Computed values

compound, system, functional, remark, result
amorphous oxide with a metal composition of In:Ga:Zn = 4:1:1, "In atom (bonded to 5 O at 2.07 to 2.37 Å), defect-free, quenched sample 2", LAK on r2SCAN geometries, "such values missed their lab check, which had only other elements; a learned potential made the glass", ¹¹⁵In C_Q 233 MHz
zincblende SiGe, "nickel-on-silicon substitution, an ordered alloy, net spin 1 μB at charge -1 and 2 μB at charge -2", DD-r2SCAN, the spin is unsure; such values missed their lab check, "relaxation energy in charge state -1, from the equilibrium geometry of charge state -2 0.07 eV; SHR in charge state -1, from the geometry of charge state -2 4.8; effective mode energy in charge state -1, one-dimensional -1/-2 configuration coordinate 14 meV; relaxation energy in charge state -2, from the equilibrium geometry of charge state -1 0.10 eV; SHR in charge state -2, from the geometry of charge state -1 6.8; effective mode energy in charge state -2, one-dimensional -1/-2 configuration coordinate 14 meV"